DFT results

According to HSE06 hybrid DFT, monoclinic SbIn₃S₄Te₂ [Cm, monoclinic] has a formation energy of -0.4 eV/atom. According to PBEsol+SOC, tetragonal intermetallic Hf₂CoPd₉ [P4/mmm, tetragonal] has a density of states within about 0.4 eV of the Fermi level of 0.705 states/eV per atom, a largest spin moment on one atom of 2.119 μB and a largest orbital moment on one atom, in size of 0.183 μB.